Calculated properties

## BiSb<sub>3</sub>Ta<sub>4</sub>Se<sub>16</sub>, two-dimensional crystal
WC results
remark: doubtful: it includes the strain energy of another functional's geometry
energy of mixing from SbTaSe4 and BiTaSe4 as such sheets: 0.277 meV/atom

## BiSbTa<sub>2</sub>Se<sub>8</sub>, two-dimensional crystal
r²SCAN results
remark: doubtful: it includes the strain energy of another functional's geometry
energy of mixing from SbTaSe4 and BiTaSe4 as such sheets: 1.259 meV/atom